Computed values

GaCuTeSe (Cc), (11-1) slab, Se termination above Ga, from the bulk band edges
functional: HSE06
valence band maximum below the vacuum level: 5.45 eV

MoYB4 (Pbam), (211) slab, MoYB4 termination above MoYB4, from the bulk band edges
functional: r2SCAN
valence band maximum below the vacuum level: 4.17 eV

Er2Si2O7 (erbium disilicate) (C2/m), (111) slab, O termination above ErO, from the bulk band edges
functional: HSE06
remark: 4f levels left out
valence band maximum below the vacuum level: 7.49 eV

Cs3SbS4·H2O (P21/c), (001) slab, Cs termination above S, from the bulk band edges
functional: r2SCAN+rVV10
valence band maximum below the vacuum level: 4.62 eV

K6CoS4 (P63mc), (10-10) surface, ending in K over 2 K, from the bulk band edges
functional: HSE06
valence band maximum below the vacuum level: 3.13 eV

rhombohedral BaBiO3 (R-3), (0001) surface, ending in half a plane of Bi over BaO3, from the bulk band edges
functional: r2SCAN
valence band maximum below the vacuum level: 3.69 eV

ordered In0.25Ga1.75O3 (P-1), (110) slab, 3 O termination above InGa3O5, from the bulk band edges
functional: r2SCAN
valence band maximum below the vacuum level: 7.06 eV

GaInCuAgTe4 (I-4), (101) slab, Ag termination above Te, from the bulk band edges
functional: HSE06
valence band maximum below the vacuum level: 5.19 eV

CuCoF4 (Cmmm), (111) surface, ending in 2 F over CuCo, from the bulk band edges
functional: HSE06
valence band maximum below the vacuum level: 7.87 eV

Sr-åkermanite (Sr2MgSi2O7) (P-421m), (001) surface, ending in 2 Sr over 2 O, from the bulk band edges
functional: HSE06
valence band maximum below the vacuum level: 4.22 eV

La2MgMoO6 (P-1), (1-11) surface, ending in 2 O over O, from the bulk band edges
functional: r2SCAN+U
valence band maximum below the vacuum level: 4.74 eV

K3SbSe3 (P213), (100) slab, Se termination above 2 K, from the bulk band edges
functional: r2SCAN+rVV10
valence band maximum below the vacuum level: 4.39 eV

BaNiF6 (barium hexafluoronickelate(IV)) (R-3m), (01-12) slab, F termination above 2 F, from the bulk band edges
functional: r2SCAN+U
valence band maximum below the vacuum level: 9.28 eV

elpasolite BiNaCs2F6, (110) slab, a half layer of F termination above Cs2NaBiF2, from the bulk band edges
functional: HSE06
valence band maximum below the vacuum level: 7.58 eV

KPrS2O8 (P-1), (011) slab, K termination above O, from the bulk band edges
functional: HSE06
remark: 4f levels left out
valence band maximum below the vacuum level: 7.30 eV

AsTeS2 (P1), (010) surface, ending in S over Te, from the bulk band edges
functional: r2SCAN+rVV10
valence band maximum below the vacuum level: 5.02 eV